At the DFT-r2SCAN level, a Ga vacancy near the HfO2/GaN(0001) interface (3.5 Å inside GaN from its Ga-polar (0001) interface with HfO2 (interface 1), bonded to 4 N) (remark: one site in one model; a metastable level in HSE06; the defect moves or rebonds away from this site; includes a wider rearrangement of the stack; the same calculation in HSE06 missed its lab check) shows a transition level above valence band of GaN (+2/-1) of 1.02 eV.
According to HISS, C at the Ga site near the GaN(0001) interface with Al2O3 on top (1.3 Å from the Al2O3/Ga-face GaN(0001) interface (interface 1), on the GaN side) (remark: one site in one model; includes a wider rearrangement of the stack; the same calculation in HSE06 missed its lab check) has a transition level above valence band of GaN (0/-3) of 3.65 eV.
At the DFT-r2SCAN level, a Ga vacancy with added H near the interface of Al2SiO5 on GaN(0001) (3.5 Å from the Al2SiO5/Ga-face GaN(0001) interface (interface 1), on the GaN side) (remark: one site in one model; a metastable level in HSE06; a broken-symmetry spin state; the same calculation in HSE06 missed its lab check) shows a transition level above valence band of GaN (+1/0) of 0.11 eV.
At the DFT-HSE06 level, Ga vacancy near the interface of coherently strained Al0.25Ga0.75N on GaN(0001) (GaN (000-1) N-face against Al0.25Ga0.75N, interface 2, 6.1 Å into Al0.25Ga0.75N, site bonded to 4 N) (remark: one site in one model; a metastable level; the defect moves or rebonds away from this site; includes a wider rearrangement of the stack; not converged with the cell's size; this method missed its lab check) shows a transition level above valence band of GaN (+3/+2) of 0.96 eV, a transition level below conduction band of GaN (+3/+2) of 2.25 eV, a transition level above valence band of Al0.25Ga0.75N (+3/+2) of 1.23 eV and a transition level below conduction band of Al0.25Ga0.75N (+3/+2) of 2.48 eV.